gas-phase reaction between Al(CH3)2Cl and SiHCl yielding the insertion product Al(SiHClCH3)(CH3)Cl by ωB97X-D3(BJ) → entropy change of the reaction at 298 K and 1 bar -159.1 J/(mol K), ZPE correction to ΔH_rxn 13.2 kJ/mol
2H-aluminum nitride, Ge–Si complex (Ge_Al–Si_Al), charge 0, atom: Si with 4 N at 1.70 to 1.80 Å, part of the defect by PBEsol ΔSCF on r²SCAN geometries (remark: such values missed their lab check; the frozen core may make Si's shifts 10 to 20% too large) → Si 2p binding energy minus that of silicon substituting for aluminum in charge state +1 -0.79 eV
B4C (boron carbide) (Cm, #8), P interstitial (P_i) by DFT-HSE06 → closest phosphorus–boron distance, charge state +1 1.84 Å
initial complex of WHCl4 with BH3 on the gas-phase ligand-exchange pathway to WH2Cl3 + BH2Cl, spin doublet by PBE0-D3(BJ)//ωB97X-D3(BJ) (ωB97X-V for some structures) (remark: not checked against measurements; strong spin-orbit coupling is left out) → ΔH(298 K) relative to separated reactants -120.7 kJ/mol
an interstitial N2 molecule in amorphous In-Ga-Zn oxide (In:Ga:Zn = 4:2:3), mean over sites beside voids by r²SCAN + transition-state theory (remark: a learned potential made the glass; not checked against measurements; a lower hop is often missed; one hop doesn't show how mobile it is) → log₁₀(k/s⁻¹) of the lowest-barrier N2 migration hop at 100 °C, q = 0 -13.3, log₁₀(k/s⁻¹) of the lowest-barrier N2 migration hop at 250 °C, q = 0 -5.9, log₁₀(k/s⁻¹) of the lowest-barrier N2 migration hop at 400 °C, q = 0 -1.8
zircon (ZrSiO4), F–La complex (F_O–La_Zr), charge +1, spin 1/2, about C1 symmetry, nucleus: F with 1 Si at 1.65 Å, 1 La at 2.41 Å and 1 Zr at 2.48 Å, part of the defect, 5.44 Å from the atom with the most spin by DD-PBE0 on HSE06 geometries (remark: the defect's images may have set the spin's place) → isotropic ¹⁹F hyperfine coupling constant -0.09 MHz, axial component b of the fluorine-19 hyperfine interaction (A∥ = a_iso + 2b) 0.42 MHz, net spin within the atom's Voronoi cell 0.000 electrons
monoclinic gallium oxide, Fe incorporated on the Ga sublattice (Fe_Ga), charge -1, spin 2, on the Ga site with 6 O at a mean 2.00 Å, about Cs symmetry, nucleus: Ga with 4 O at 1.81 to 1.87 Å, 3.34 Å from the atom with the most spin, mean of 2 alike by DFT-HSE06 → nuclear quadrupole coupling constant (NQCC) of gallium-69 19.1 MHz, η_EFG 0.09, net spin within the atom's Voronoi cell 0.005 electrons, s-orbital spin population in the atom's PAW sphere 0.002 electrons, net p-electron spin within the atom's projector augmented-wave sphere 0.002 electrons, d-projected spin magnetization within the atom's PAW sphere 0.001 electrons
RhCl(PF3)2(ads) → Rh(PF3)2(ads) + Cl(ads) on Rh(211) at an O precoverage of 7.9 nm⁻², in-plane cell area 1.78 nm² by r²SCAN+rVV10//rev-vdW-DF2 (remark: the same calculation in rev-vdW-DF2 missed its lab check on clean surfaces' barriers; the barrier may be far too high, as the path may not begin at the reactant's lowest pose; the saddle has no imaginary mode on a rigid slab; the layer rearranges into a higher form than its reference, and a lower one may exist; the slab's lower magnetic state isn't used) → transition-state level on the energy profile, with the gas-phase reactant as zero -2.62 eV
Al2O3 on cation-terminated In0.5Ga0.5As(001), Ga dangling bond (backed by two As and one O) with added F (charge 0; at the interface; nearest its centre are F at 0.9 Å, Ga at 0.9 Å and O at 2.4 Å) in a stack by PBEsol on HSE06 geometries (remark: atoms' shifts narrowly missed their lab check; one small model of the interface; the alloy is an ordered stand-in) → defect-induced O 1s core-level binding-energy shift without final-state effects, for an individual atom 3.0 Å from the defect centre -0.14 eV, defect-induced Al 2p core-level binding-energy shift without final-state effects, for an individual atom 3.1 Å from the defect centre -0.08 eV, defect-induced O 1s core-level binding-energy shift without final-state effects, for an individual atom 3.5 Å from the defect centre -0.38 eV, defect-induced In 3d core-level binding-energy shift without final-state effects, for an individual atom 3.7 Å from the defect centre -0.06 eV, defect-induced O 1s core-level binding-energy shift without final-state effects, for an individual atom 3.8 Å from the defect centre -0.13 eV, defect-induced Al 2p core-level binding-energy shift without final-state effects, for an individual atom 3.8 Å from the defect centre -0.18 eV
initially clean W(110) surface with F at a coverage of 28.3 × 10¹⁴ cm⁻², recoil ejection of F from the surface, 6.796 eV primary knock-on atom F in the topmost position, 1 F–W bond to the slab, directed along the normal toward vacuum, 0.85 nm² cell, 0 K, one simulation by r²SCAN molecular dynamics → normal kinetic energy of the F atom at 6.84 fs 4.88 eV, normal kinetic energy of the F atom at 15.42 fs 2.82 eV, normal kinetic energy of the F atom at 26.8 fs 1.62 eV, normal kinetic energy of the F atom at 38.49 fs 1.21 eV, normal kinetic energy of the F atom at 54.56 fs 0.96 eV
bilayer of GaSe-type GaInS2 (S-Ga-In-S from the bottom) on PtSe2 sliding from AbC AccA to AbC BaaB stacking, stacking listed bottom to top, anions in uppercase, layers strained to a common in-plane lattice constant by DFT (LDA) (remark: not checked against measurements) → peak interlayer shear stress (out of AbC BaaB stacking) 466 MPa
BeO (P63mc), (0001) surface, wurtzite structure, 21.9 Å slab, relaxed in the 1×1 cell, cut between atomic planes 1.65 Å apart, with Be outermost on one side and O on the other, on the side cut with O outermost, for the O atom 2.12 Å below the outermost atom by DFT-r2SCAN (remark: may depend on the slab's thickness) → outward relaxation relative to the bulk-terminated position -0.01 Å, in-plane shift Δr_∥ from the bulk lattice site 0.00 Å, Bader effective charge Q -1.67 e, nearest O–Be separation 1.621 Å, atomic moment μ_at 0.07 μB
amorphous In-Ga-Zn oxide (In:Ga:Zn = 1:1:2), O vacancy (charge +1; the missing O was bonded to 2 Ga and 1 Zn; nearest metals Ga at 1.9 Å, Zn at 2.3 Å, Ga at 2.4 Å, Zn at 3.1 Å and Ga at 3.5 Å) by LAK on r²SCAN geometries (remark: not checked against measurements; a learned potential made the glass; this form is never the stable one in HSE06) → second-moment width √M_2 of the full In, Ga and H ESR hyperfine envelope 81.0 mT, standard deviation σ of the entire In, Ga and H hyperfine pattern in ESR after removing the nucleus with the largest contribution 6.4 mT, effective fraction of the ~160-atom cell over which the spin is delocalised (participation ratio) 0.045
Pd/Pd(111), single adatom at a B-type step by transition-state theory on PBEsol (remark: the same calculation in r2SCAN+rVV10 missed its lab check on barriers; the program warned about an electronic state; the prefactor is assumed, and may be tenfold off) → exchange rate per path for step descent at 25 °C 7.3e+06 s⁻¹, exchange rate per path for step descent at 100 °C 8.9e+07 s⁻¹, exchange rate per path for step descent at 250 °C 1.5e+09 s⁻¹, exchange rate per path for step descent at 400 °C 7.5e+09 s⁻¹
low quartz (silica), S–Sn complex (S_O–Sn_Si), total spin moment of 1 μB in the +1 charge state and 0 μB in the 0 charge state by DD-r²SCAN → charge-state transition level (0/+1) referenced to the VBM 2.96 eV, charge-state transition level (0/+1) under the CBM 7.62 eV
H-terminated Si(111) with 5.2 H per nm² replaced by F, one impact of a neutral 50 eV Ar atom, normal incidence, impact parameter 1.28 Å to F (1.6 Å above the top) and 1.25 Å to Si (0.1 Å below the top), slab at 0 K by r²SCAN+rVV10 on r²SCAN geometries (remark: not checked against measurements; a longer run might end differently; one trajectory, not a mean) → residual energy change of the relaxed slab with the Ar and everything it emitted, at rest, versus the pristine slab and the isolated projectile 11.38 eV